| formula | case | method | remark | result |
|---|---|---|---|---|
| wurtzite GaN with Mg on 16.7% of the cation sites and Hf on 16.7% of the cation sites | stress-free, one quasi-random Ga32Mg8Hf8N48 cell, lowest unconstrained path found for polarization reversal in 48 formula units | r2SCAN+rVV10 | not checked against measurements | polarization switching barrier 88.6 meV per formula unit |
| polar orthorhombic Hf0.5Zr0.5O2 with Ti substituting for 6.25% of the cations | ε = -2% (biaxial), (001) film, Hf15Zr15Ti2O64 SQS supercell, uniform P reversal, spacer and polar layers trading places | r2SCAN+rVV10 | not checked against measurements | polarization switching barrier 68.6 meV per formula unit; energy of the switched state relative to the initial state, with the dopant sites unchanged 0.2 meV per formula unit; spontaneous polarization P_s (half the switched charge along c) 61.4 μC cm⁻² |
| polar orthorhombic (Pca21) ZrO2 with Gd on 3.12% of the cation sites, Ga on 3.12% of the cation sites and compensating vacancies on 1.56% of the O sites | stress-free, one quasi-random Zr30GdGaO63 cell, uniform polarization reversal through the tetragonal structure | r2SCAN meta-GGA | not checked against measurements | polarization switching barrier 21.5 meV per formula unit; energy of the switched state relative to the initial state, with the dopant sites unchanged 17.7 meV per formula unit; spontaneous polarization P_s (half the switched charge along c) 40.4 μC cm⁻² |
| Pca2₁ Hf0.5Zr0.5O2 with Lu on 3.12% and Ta on 3.12% of the cation sites | no applied stress, one quasirandom Hf15Zr15LuTaO64 supercell, single-domain homogeneous reversal by way of the T phase (P4_2/nmc) | r2SCAN+rVV10 | not checked against measurements | polarization switching barrier 59.4 meV per formula unit; energy of the switched state relative to the initial state, with the dopant sites unchanged -0.6 meV per formula unit; spontaneous polarization P_s (half the switched charge along c) 53.7 μC cm⁻² |
| wz-AlN with a cation-site B concentration of 4.17% | (0001) film, biaxial strain ε = 0%, one Al46B2N48 quasirandom cell, lowest-lying unconstrained +P to −P path found, 48 f.u. | HSE06 on r2SCAN+rVV10 geometries | not checked against measurements | polarization switching barrier 84.6 meV per formula unit |
| wz-Al0.67Sc0.33N with a cation-site B concentration of 8.33% | film orientation (0001), biaxial strain -2%, one Al28Sc16B4N48 SQS, switching path: uniform, via layered hexagonal | GGA-PBEsol | not checked against measurements | polarization switching barrier 252.6 meV per formula unit; energy of the switched state relative to the initial state, with the dopant sites unchanged 14.2 meV per formula unit |
| wz-GaN with a cation-site Sc concentration of 33.3% | (0001) film, biaxial strain ε = -3%, one Ga32Sc16N48 quasirandom cell, lowest-lying unconstrained +P to −P path found, 48 f.u. | r2SCAN+rVV10 | not checked against measurements | polarization switching barrier 94.7 meV per formula unit |
| wz-GaN with a cation-site Sc concentration of 41.7% | film orientation (0001), biaxial strain -2%, one Ga28Sc20N48 SQS, switching path: uniform, via layered hexagonal | r2SCAN+rVV10 | not checked against measurements | polarization switching barrier 389.4 meV per formula unit; energy of the switched state relative to the initial state, with the dopant sites unchanged -1.5 meV per formula unit |
| polar orthorhombic (Pca21) Hf0.5Zr0.5O2 with Sr on 3.12% of the cation sites and compensating vacancies on 1.56% of the O sites | stress-free, one quasi-random Zr16Hf15SrO63 cell, uniform polarization reversal with oxygen crossing the cation planes, through Pbcm | r2SCAN meta-GGA | not checked against measurements | polarization switching barrier 157.4 meV per formula unit; energy of the switched state relative to the initial state, with the dopant sites unchanged 0.8 meV per formula unit; spontaneous polarization P_s (half the switched charge along c) 66.4 μC cm⁻² |
| polar orthorhombic (Pca21) ZrO2 | (111) film at +1% in-plane biaxial strain, single-domain switching via the tetragonal structure | r2SCAN meta-GGA | not checked against measurements | polarization switching barrier 36.9 meV per formula unit; spontaneous polarization P_s (half the switched charge along c) 48.8 μC cm⁻² |
| polar orthorhombic (Pca21) ZrO2 with Y on 6.25% of the cation sites and compensating vacancies on 1.56% of the O sites | (001) film at -3% biaxial strain, one quasi-random Zr30Y2O63 cell, lowest unconstrained path found for polarization reversal in 32 formula units | GGA-PBEsol | not checked against measurements; the path passes a structure below both polar states | polarization switching barrier 24.9 meV per formula unit |
| polar orthorhombic (Pca21) Hf0.5Zr0.5O2 with Ca on 3.12% of the cation sites and compensating vacancies on 1.56% of the O sites | (111) film at -1% biaxial strain, one quasi-random Zr16Hf15CaO63 cell, uniform polarization reversal with oxygen crossing the cation planes, through Pbcm | r2SCAN meta-GGA | not checked against measurements | polarization switching barrier 157.6 meV per formula unit; energy of the switched state relative to the initial state, with the dopant sites unchanged 1.4 meV per formula unit; spontaneous polarization P_s (half the switched charge along c) 66.2 μC cm⁻² |
| wurtzite Al0.75Sc0.25N with Zn on 12.5% of the cation sites and compensating vacancies on 4.17% of the N sites | σ = 0, Al30Sc12Zn6N46 SQS (one configuration), homogeneous P reversal, wurtzite → h-BN-like → inverted wurtzite | DFT-LDA | not checked against measurements | polarization switching barrier 50.6 meV per formula unit; energy of the switched state relative to the initial state, with the dopant sites unchanged 3.4 meV per formula unit |
| Pca2₁ HfO2 with Sc on 12.5% and Nb on 12.5% of the cation sites | no applied stress, one quasirandom Hf24Sc4Nb4O64 supercell, single-domain homogeneous reversal by way of the T phase (P4_2/nmc) | r2SCAN+rVV10 | not checked against measurements | polarization switching barrier 74.3 meV per formula unit; energy of the switched state relative to the initial state, with the dopant sites unchanged -0.8 meV per formula unit; spontaneous polarization P_s (half the switched charge along c) 55.4 μC cm⁻² |
| wurtzite Al0.75Sc0.25N with Zn on 6.25% of the cation sites and compensating vacancies on 2.08% of the N sites | σ = 0, Al33Sc12Zn3N47 SQS (one configuration), homogeneous P reversal, wurtzite → h-BN-like → inverted wurtzite | GGA-PBEsol | not checked against measurements | polarization switching barrier 90.8 meV per formula unit; energy of the switched state relative to the initial state, with the dopant sites unchanged 19.7 meV per formula unit |
| wurtzite GaN with 12.5% Ca and 12.5% Zr on the cation sublattice | stress-free, single Ga36Ca6Zr6N48 special quasirandom structure, lowest-barrier path found without constraints for polarization reversal in 48 formula units | GGA-PBEsol | not checked against measurements | polarization switching barrier 69.2 meV per formula unit |
| wurtzite AlN with Y on 16.7% of the cation sites | (0001) film at -3% biaxial strain, one quasi-random Al40Y8N48 cell, lowest unconstrained path found for polarization reversal in 48 formula units | DFT-LDA | not checked against measurements | polarization switching barrier 67.1 meV per formula unit |
| polar orthorhombic (Pca21) ZrO2 with La on 12.5% of the cation sites and Ta on 12.5% of the cation sites | stress-free, one quasi-random Zr24La4Ta4O64 cell, uniform polarization reversal with the polar and spacer layers swapping roles | r2SCAN+rVV10 | not checked against measurements; the polar phase is strongly distorted | polarization switching barrier 14.2 meV per formula unit; energy of the switched state relative to the initial state, with the dopant sites unchanged -7.7 meV per formula unit; spontaneous polarization P_s (half the switched charge along c) 38.9 μC cm⁻² |
| ZrO2 (polar orthorhombic, Pca2_1) with Y on 6.25% of cation sites and O-site vacancies of which 1.56% of O sites are compensating and 1.56% uncompensated | zero stress, single Zr30Y2O62 SQS, homogeneous polarization switching via Pbcm, O ions crossing the cation planes | HSE06 on r2SCAN+rVV10 geometries | not checked against measurements | polarization switching barrier 164.7 meV per formula unit |
| polar orthorhombic ZrO2 with Ge substituting for 3.12% of the cations | stress-free, single Zr31GeO64 special quasirandom structure, lowest-barrier path found without constraints for polarization reversal in 32 formula units | GGA-PBEsol | not checked against measurements | polarization switching barrier 19.9 meV per formula unit |
| charge-compensated La/Al co-doped polar orthorhombic HfO2 (Pca2_1) with La on 3.12% and Al on 3.12% of cation sites and vacancies on 1.56% of O sites | stress-free, single Hf30LaAlO63 special quasirandom structure, lowest-barrier path found without constraints for polarization reversal in 32 formula units | r2SCAN meta-GGA | not checked against measurements | polarization switching barrier 33.7 meV per formula unit |
| ZrO2:Sc (Pca2₁, 6.25% cation-site substitution, 1.56% of O sites vacant for charge balance) | (111) film, -2% biaxial strain, Zr30Sc2O63 SQS cell, homogeneous polarization switching via the tetragonal phase | DFT-LDA | not checked against measurements; probably an upper bound | polarization switching barrier 20.2 meV per formula unit |
| HfO2:Ga (Pca2₁, 18.8% cation-site substitution, 4.69% of O sites vacant for charge balance) | zero stress, single Hf26Ga6O61 SQS, homogeneous polarization switching via Pbcm, O ions crossing the cation planes | HSE06 on r2SCAN+rVV10 geometries | not checked against measurements | polarization switching barrier 200.8 meV per formula unit |
| wz-AlN with a cation-site Sc concentration of 25% | σ = 0, Al36Sc12N48 SQS (one configuration), homogeneous P reversal, wurtzite → h-BN-like → inverted wurtzite | GGA-PBEsol | not checked against measurements | polarization switching barrier 85.4 meV per formula unit; energy of the switched state relative to the initial state, with the dopant sites unchanged 3.4 meV per formula unit |